DFT results

Ge3Si2H2I2 (P-3m1, #164)
functional: r²SCAN+D4
net magnetic moment: 0.00 μB/atom

ScAgAu (I4mm, #107)
functional: GGA-PBEsol
net magnetic moment: 0.00 μB/atom

NaSiPS (I212121, #24)
functional: r²SCAN
net magnetic moment: 0.00 μB/atom

HgPb2P2 (P-3m1, #164)
functional: r²SCAN
net magnetic moment: 0.00 μB/atom

Hg2SO4 (C2, #5)
functional: HSE
net magnetic moment: 0.00 μB/atom

K2NaInAs2 (Ibam)
functional: r²SCAN+rVV10
net magnetic moment: 0.00 μB/atom

LiPtSb (F-43m)
functional: r²SCAN+rVV10
net magnetic moment: 0.00 μB/atom

TiBeSi (P4/nmm)
functional: r²SCAN
net magnetic moment: 0.00 μB/atom